Calculations on a (100) slab of orthorhombic MgSnN2 in Pna2_1 (8.9 Å thick film) with PBEsol yield a surface energy γ of 1.67 J/m2.
Calculations on a (010) slab of orthorhombic ScZrGa4 in Imm2 (9.8 Å thick film) with r2SCAN yield a surface energy γ of 1.61 J/m2.
Calculations on a (001) slab of orthorhombic Au2SnBi in Pmmn (7.8 Å thick film) with SevenNet-l3i5 (machine-learned potential) yield a surface energy γ of 0.17 J/m2.
With HSE06, we obtain for a (010) slab of monoclinic ordered In0.6Ga0.4Te in C2/m (8.5 Å thick film) (remark: doubtful: it includes the strain energy of another functional's geometry) a surface energy γ of 0.17 J/m2.
Calculations on a (100) slab of orthorhombic SrCo2GeN in Cmcm (3.9 Å thick film) with HSE06 (remark: doubtful: it includes the strain energy of another functional's geometry) yield a surface energy γ of 1.21 J/m2.
With HISS, we obtain for a (110) slab of tetragonal Au2GaSb in I-42d (8.0 Å thick film) (remark: doubtful: it includes the strain energy of another functional's geometry) a surface energy γ of 0.46 J/m2.
Calculations on a (10-10) slab of hexagonal La3Rh2PtSn3 in P-62m (6.5 Å thick film) with r2SCAN yield a surface energy γ of 1.10 J/m2.
Calculations on a (10-10) slab of trigonal Y3Ag2Al in P-3m1 (4.4 Å thick film) with HSE06 (remark: doubtful: it includes the strain energy of another functional's geometry) yield a surface energy γ of 1.13 J/m2.